With PBEsol, we obtain for Rb₂Hg₂SnI₄ (I4/mmm, No. 139) a lowest zone-center optical phonon frequency (negative if imaginary) of 25.35 1/cm.
Calculations on YLu7C3N (Cm) with HSE06 yield an E_f of -0.65 eV atom⁻¹.
Calculations on Ca3V2O8 (C2/m) with HSE06+BSE yield a binding energy E_b of the lowest-energy direct exciton of 1.777 eV, an optical gap (lowest bright exciton) of 3.856 eV and a n at 589 nm including e–h interaction of 2.052. When Ca3V2O8 (R3c) is measured, the refractive index is 1.89 (single crystal, about 2% Nd).
Calculations on Re at a substitutional site in α-Sn (1 out of 32) with r2SCAN (remark: doubtful) yield a density of electronic states g(E) within roughly 0.4 eV on either side of the Fermi level of 0.228 states/eV per atom.
Calculations on Bi substituting for Te (site 3 of 3) in Pb2SeTe (Pm) (1 in 6) with r2SCAN (remark: doubtful: the cells may differ in a second way, such as a distortion that only some of them made, so their differences needn't come from the stated change) yield an average of the 6 shortest interatomic distances from the doping site of 3.203 Å and a relative change in volume per atom of -0.820 %.
With PBEsol, we obtain for Y₂Ir₄Ge₃Si (P-4m2, No. 115) a density of electronic states g(E) within roughly 0.4 eV on either side of the Fermi level of 0.481 states/eV per atom.
Calculations on Ti4VAl (Amm2) with PET-MAD-S 1.6 (machine-learned potential) yield an elastic Debye temperature θ_D of 362.0 K.
With WC, we obtain for W substituting for Mg (site 1 of 2) in Mg3V2O8 (Cmce) (1 in 6) (remark: doubtful: differences from other cells or methods may come from unequal k-meshes, smearings or other settings) a maximum local spin moment of 1.269 Bohr magnetons.